DFT results

Task: estimate the r2SCAN+rVV10 result for Pt(MeCp)Me3 adsorbed on a free monolayer of WSe2 (coverage 0.66 per nm², intact).
Answer: net atoms-in-molecules (Bader) charge on the adsorbate -0.01 e and adsorption-induced vacuum level shift -0.13 eV

Q: What does harmonic transition-state theory on rev-vdW-DF2 give for the reaction Pt(Cp)* → Pt(cyclo[CCHCHCHCH])* + H* on Pt(111) (remark: this method missed its lab check on barriers; an adsorbate's ring lies on the surface, and has nearly left its metal; the barrier may be too low, as DFT didn't follow the whole path)?
A: The log₁₀(k_−1/s⁻¹), reverse step, per site with θ = 1 for each reacting adsorbate, T = 300 °C is 9.0.

Q: What does DD-PBE0 on HSE06 geometries give for the F–Mg complex (F_{O}–Mg_{Ti}) in anatase TiO2 (space group I41/amd, no. 141) (charge 0, spin 1/2, about C2v symmetry, nucleus: Mg with 5 O at 2.03 to 2.17 Å and 1 F at 2.08 Å, part of the defect, 2.17 Å from the atom with the most spin) (remark: this charge is never the stable one; the isotropic part lacks core polarization)?
A: The ²⁵Mg Fermi contact term a_iso is 1.47 MHz and the b(²⁵Mg) = (A∥ − a)/2 is -0.26 MHz.

Q: What does r2SCAN+rVV10 give for the etch step F(g) → F (on the site's own Si), with the surface's Ge-Si (the named bond) parted (the first reaction of F• near the Si-Ge back bond of (*Ge)2(*SiF)SiF; Ge in place of two of the site's Si neighbours) on (2×1)-reconstructed Si(100) carrying one F on every dimer atom (1.18 nm² cell) (remark: its electronic state is in doubt)?
A: The bond distance of the new Si–F bond in the final state is 1.59 angstrom.